Computed values

- rhombohedral MoS2 (R-3m, no. 166): rev-vdW-DF2 density of states within about 0.2 eV of the Fermi level 0.402 states/eV per atom, mean Fermi velocity 3.810 10⁵ m/s
- tetragonal BeCN2 (I-42d, no. 122), +1.5% biaxial strain in the (001) plane: PET-MAD-S 1.6 (machine-learned potential) energy relative to the unstrained cell 1.483 meV/atom, mean in-plane stress, positive in tension 1.641 GPa
- Sr2Se3 (P-1): DFT (r2SCAN) mean electron effective mass 0.33 m_e
- tetragonal GaRh4Mg3 (P4/mmm, no. 123): DFT (r2SCAN) bulk modulus 144 GPa
- alpha-CTa2 (P-3m1, no. 164), at 7.5 GPa: DFT (r2SCAN) density of states within about 0.2 eV of the Fermi level 0.219 states/eV per atom, mean Fermi velocity 5.045 10⁵ m/s
- monoclinic Cu3Cd3TeS3Se2 (Cm, no. 8): SevenNet-l3i5 (machine-learned potential) shear modulus (Hill average) 10.50 GPa, Young's modulus (Hill average) 29.56 GPa, Poisson's ratio (Hill average) 0.408, longitudinal speed of sound in a polycrystal 3.587 km/s, transverse speed of sound in a polycrystal 1.414 km/s, elastic Debye temperature 165.4 K
- rhombohedral Mo2VTiO6 (R3, no. 146), +2% uniaxial strain along [0001], other dimensions held: hybrid DFT (HSE06) (remark: doubtful) net magnetic moment 0.1 μB/atom
- monoclinic SnHfSe2Te2 (Pm, no. 6), -2% biaxial strain in the (001) plane: r2SCAN+D3(BJ) longest distance from Se to its first shell of neighbours 2.828 Å, strain normal to the (001) plane 1.510 %
- rhombohedral Hg7S5SeTe (R3m, no. 160): Stillinger-Weber (force field) elastic constant C44 19.11 GPa, Poisson's ratio (Hill average) 0.349, longitudinal speed of sound in a polycrystal 3.341 km/s, transverse speed of sound in a polycrystal 1.608 km/s, elastic Debye temperature 180.4 K
- rhombohedral Hg2Mg2SeTe3 (R3m, no. 160): DFT-PBEsol (remark: doubtful: it relaxed to a cell whose proportions differ from the given one's by over 8%) volume 32 Å³/atom
- cubic Hf7Te (Fm-3m, no. 225): BEEF-vdW density of states within about 0.2 eV of the Fermi level 1.222 states/eV per atom, shear modulus (Hill average) 49.37 GPa, Young's modulus (Hill average) 128.5 GPa, elastic constant C11 144.6 GPa, elastic constant C12 89.61 GPa, elastic constant C44 73.05 GPa
- hexagonal W2N3, +1.2% uniaxial strain along [0001]: DFT (LDA) computed band gap 0.0 eV